DFT results

Compound	Case	Functional	Remark	Result
otherwise H-covered Si0.5Ge0.5(001)-2×1, strained to the lattice of Si (−2.0%)	reaction Cl* + H* → HCl(g) (recombinative desorption) at neighbouring atoms of two dimers in one row (Ge-Cl and Ge-H), 2.36 nm² cell	rev-vdW-DF2//r2SCAN+rVV10	r2SCAN+rVV10 missed its lab check on barriers; a state with two lone dangling bonds may have a lower, spin-polarized form; no saddle was found; one random arrangement of the alloy	forward activation energy 2.27 eV; overall activation energy, largest rise from any state to a later one, with desorption included 2.27 eV
Ge(100)-2×1 with the dangling bond of every dimer atom saturated by one H	etch step (*Ge)2GeF2 + HF(g) + H2O(g) → (*Ge)GeF3 + *GeH + H2O(g) (HF breaking the Ge-Ge back bond, with H2O as the proton's relay; once the site has reacted with 1 HF), 1.28 nm² supercell	HSE06-D3(BJ)//r2SCAN+rVV10 with a ωB97M-V cluster correction	r2SCAN+rVV10 missed its lab check on barriers; a lower path may exist	energy barrier from the adsorbed reactants to the transition state 1.83 eV; barrier height relative to the separated reactants 0.95 eV; transition-state energy relative to the adsorbed products 1.36 eV
hydroxylated hexagonal La2O3(0001), with 10.0 OH per nm²	reaction aniline → NHPh* + H* (by N-H scission), 1.20 nm² cell	HSE06-D3(BJ)//r2SCAN+rVV10	r2SCAN+rVV10 missed its lab check on barriers; includes a rearrangement of the surface; the slab has a lower form; the surface has many forms, and lower ones may exist	Ea from the adsorbed state 0.36 eV
(101)-oriented α-cristobalite SiO2 with 4.9 single surface silanol groups per square nanometer	etch step (*O)3Ti(OH) + HCl(g) → (*O)3TiCl + H2O(g) (HCl replacing OH; Ti in place of the reacting Si atom), 1.63 nm² supercell	HSE06-D3(BJ)//r2SCAN+rVV10 with a ωB97M-V cluster correction	r2SCAN+rVV10 missed its lab check on barriers; a higher saddle may lie on the way; the saddle covers only a later part of the step	activation barrier with respect to the path's initial configuration 0.28 eV; barrier height relative to the separated reactants -0.58 eV; overall activation energy (maximum energy rise from any state to any later state, desorption included) 0.61 eV
(111) surface of silicon with every outermost atom terminated by a single hydrogen atom	etch step (*Si)Si(OH)3 + H2O(g) + NH3(g) → *SiH + NH3(g) + Si(OH)4(g) (H2O breaking the last Si-Si back bond, with NH3 as the proton's relay; once the site has reacted with 2 H2O), 1.15 nm² supercell	r2SCAN+rVV10	this method missed its lab check on barriers; a higher saddle may lie on the way	energy barrier from the adsorbed reactants to the transition state 0.85 eV; barrier height relative to the separated reactants -0.23 eV
amorphous Si2N2O with 1.7 NH2, 3.4 OH and 3.4 NH per nm²	reaction N-H* + Hf(NEtMe)4 → N-Hf(NEtMe)3* + HNEtMe (Hf(NEtMe)4 = tetrakis(ethylmethylamido)hafnium), 1.18 nm² cell	rev-vdW-DF2//r2SCAN+rVV10	r2SCAN+rVV10 missed its lab check on barriers; crowded by its periodic images; its edge-sharing tetrahedra may be unusually reactive; one patch of a glass that a learned potential made; the slab has a lower form	Ea from the adsorbed state 0.40 eV; TS energy relative to separated reactants -0.74 eV
non-crystalline HfO2 with 6.7 surface OH groups per square nanometer	reaction O-H* + Hf(NO3)4 → O-Hf(NO3)3* + HNO3, 1.19 nm² surface unit cell	HSE06-D3(BJ)//r2SCAN+rVV10	r2SCAN+rVV10 missed its lab check on barriers; a lower, reacted state exists; one patch of a glass that a learned potential made	Ea from the adsorbed state 0.97 eV
amorphous Na2Si2O5	reaction Si-O + H2O → Si-OH + H-O of one molecule with one Si-O bond, at one 1.57 Å bond picked for a low transition state, with the attacked Si bonded to 4 O, and the leaving O to 1 Si and 3 Na at angles of 119°, 119° and 120° to the bond	r2SCAN+rVV10	barely checked against measurements; a learned potential made the glass; other bonds change too; probably about 0.2 eV too low, to judge by coupled cluster on molecules; the search is unsure in glasses with a metal; includes the molecule's move from another atom, where it may react more easily; the attacked bond doesn't fully break	activation barrier ΔE‡ referenced to the molecule's most stable precursor state at the bond 1.17 eV
bare W(110)	reaction BuCHCH2 → C6H11* + H* (by C-H scission; BuCHCH2 = 1-hexene), 1.13 nm² cell	RPBE//r2SCAN+rVV10	r2SCAN+rVV10 missed its lab check on barriers	Ea from the adsorbed state 0.41 eV; TS energy relative to separated reactants -0.23 eV
otherwise clean GaAs(111)A-2×2	reaction CH3* + H* → CH4(g) (recombinative desorption) at two bonded surface atoms (Ga-CH3 and As-H), surface cell area 1.66 nm²	rev-vdW-DF2//r2SCAN+rVV10	r2SCAN+rVV10 missed its lab check on barriers; a higher saddle may lie on the way	forward activation energy 1.36 eV; barrier for the back reaction of the adsorbed products 2.10 eV
clean Si(001)-2×1 at an in-plane strain of +1.5%	reaction Ga (adatom) + Si (top layer) → Ga (top layer) + Si (adatom) (an adatom's exchange into the top layer), surface cell area 2.44 nm²	RPBE//r2SCAN+rVV10	not checked against measurements; a bare dimer is flat rather than buckled in some state; its electronic state is in doubt; on this stretched face a flat dimer may be lower	forward activation energy 1.45 eV; reverse barrier height Eb,rev 0.90 eV; effective energy barrier (largest climb from any state to any later state on the path) 1.47 eV
OH- and NH-terminated β-Si3N4(0001) (6.0 OH/nm², 6.0 NH/nm²)	reaction O-H* + MoCp2H2 → O-MoH2(C5H5)* + CpH (MoCp2H2 = bis(cyclopentadienyl)dihydridomolybdenum), 1.50 nm² surface unit cell	optB88-vdW//r2SCAN+rVV10	r2SCAN+rVV10 missed its lab check on barriers; the slab has a lower form	Ea from the adsorbed state 1.46 eV; TS energy relative to separated reactants 0.50 eV
amorphous TiO2 with 4.1 OH per nm²	reaction OH* + Hacac → acac* + H2O (Hacac = acetylacetone (enol)), 1.46 nm² cell	r2SCAN+rVV10	this method missed its lab check on barriers; one patch of a glass that a learned potential made	Ea from the adsorbed state 0.00 eV; TS energy relative to separated reactants -1.24 eV
amorphous Si36O75H6 cell representing SiO2 with one OH per six silicon atoms	reaction Si-O + HCl → Si-Cl + H-O of one molecule with one Si-O bond, arithmetic mean across 3 typical bonds	r2SCAN on r2SCAN+rVV10 geometries	barely checked against measurements; the glass is a bond-switching model; probably about 0.2 eV too low, to judge by coupled cluster on molecules; at some sites the attacked bond doesn't fully break	activation barrier ΔE‡ referenced to the molecule's most stable precursor state at the bond 1.85 eV
surface-fluorinated β-Ga2O3(010), 11.6 F nm⁻²	ligand transfer F* + AlCl(CH3)2 → CH3* + AlFCl(CH3), which hands CH3 to a top Ga atom (originally bonded to 3 F and 2 O), surface unit cell of 1.37 nm²	ωB97M-V//r2SCAN+rVV10	r2SCAN+rVV10 missed its lab check on barriers; a higher saddle may lie on the way; the saddle covers only a later part of the step; the saddle may be that of another motion; the surface is metastable, as it has a lower form	reaction barrier with respect to the path's starting point 0.11 eV; TS energy relative to separated reactants -2.49 eV; overall energy barrier, desorption included (largest energy rise from any state to any later state) 1.81 eV
bare TiSi2(001) in the C54 phase	reaction H2 → H* + H*, 1.57 nm² surface unit cell	rev-vdW-DF2//r2SCAN+rVV10	r2SCAN+rVV10 missed its lab check on barriers; the slab has a lower form	Ea from the adsorbed state 0.41 eV; TS energy relative to separated reactants 0.02 eV